* NdMg12 (space group I4/mmm): DFT (r2SCAN) number of electrons per f.u. not assigned to any atom 8.57
* BaCuAgSb2 (space group I-4m2): r2SCAN+rVV10 volume per atom 25.6 Å3/atom
* Ga2MnO4 (space group C2/m): r2SCAN+U hole effective mass at 4 degrees from the direction perpendicular to the bc plane 1.9 mₑ, effective hole mass parallel to b 2.6 mₑ, hole effective mass at 4° from the c axis 4.4 mₑ
* AlPt5Sn (space group P4/mmm): DFT (r2SCAN) ħω_p (intraband, unscreened) 4.39 eV, smallest principal value of unscreened ħω_p 4.13 eV, negative of the ratio of the real to the imaginary part of the permittivity at 633 nm 0.15, solar absorptance of an opaque sample 36 %, T_lum (film thickness 10 nm) 15 %, hyperbolic window width 0.00 eV
* ThPaSi2O8 (space group I-4m2): DFT (r2SCAN) E_form -3.52 eV atom⁻¹
* Al6Ga12Zn (space group R-3): DFT (r2SCAN) hyperbolic window width 0.00 eV, interband ε2 averaged over 800–2500 nm 97
* TiSbS3 (space group Pnma): r2SCAN+rVV10 DOS at the Fermi level 0.19 per eV per atom
* KSnSb (space group P63mc): r2SCAN+rVV10 energy separation between the two highest valence bands 0.59 eV